| crystal | symmetry | theory | result |
|---|---|---|---|
| Mn3Co5 | Cmmm, #65 | r²SCAN | resistivity times mean free path along worst axis 15.5 ×10⁻¹⁶ Ω m²; spin polarisation of current 87 % |
| Y6SbTe3S2 | C2/m, #12 | r2SCAN+rVV10 | resistivity times mean free path along worst axis 55.8 ×10⁻¹⁶ Ω m² |
| V2RuRh3 | P2/m, #10 | r²SCAN | resistivity times mean free path along worst axis 19.1 ×10⁻¹⁶ Ω m² |
| ScHfIr4Si2 | Amm2, #38 | r²SCAN | resistivity times mean free path along worst axis 24.2 ×10⁻¹⁶ Ω m² |